formula, space group, case, theory, remark, result
InGaZnO4, P2/m, "N on O's site next to a vacancy of Zn, Ga and Zn ordered in rows, charge -2, spin 1/2, on the O site with 2 Ga and 2 Zn at a mean 2.03 Å, about Cs symmetry, nucleus: Ga with 4 O at 1.89 to 2.05 Å and 1 N at 1.90 Å, 1.9 Å from the atom with the most spin, mean of 2 alike", DD-PBE0 on HSE06 geometries, the isotropic part lacks core polarization, A_iso(⁶⁹Ga) -137 MHz; anisotropic part (A∥ − a_iso)/2 of the ⁶⁹Ga hyperfine interaction 1.89 MHz
one extra H2O molecule (intact or dissociated into two OH groups) in amorphous In-Ga-Zn-O (In:Ga:Zn = 1:3:2), -, "at a site beside a void where it rests at charge 0 as two hydroxyls, with O bonded to Zn at 2.03 Å, Zn at 2.07 Å, In at 2.17 Å, and O bonded to Zn at 1.98 Å, Ga at 2.03 Å", HSE06 hybrid DFT, "a learned potential made the glass; not checked against measurements, and a related check on crystals missed; one site in one model; includes a lasting rearrangement of the glass", energy change on splitting the molecule into two hydroxyl groups -0.33 eV
wurtzite GaN, P63mc, "Fe on Ga's site next to a vacancy of Ga, charge -3, spin 5/2, about C1 symmetry, nucleus: N with 3 Ga at 1.91 to 1.94 Å and 1 Fe at 2.03 Å, 2.03 Å from the atom with the most spin", r2SCAN on HSE06 geometries, -, e²Qq/h (¹⁴N) -0.95 MHz; net unpaired spin inside the atomic Voronoi polyhedron 0.143 electrons
gas-phase reaction Zr(NHMe)4 → Zr(NHMe)3 + NHMe, -, -, ωB97M(2)//PBE0-D3(BJ), not checked against measurements, bond dissociation enthalpy at 298 K 384.0 kJ/mol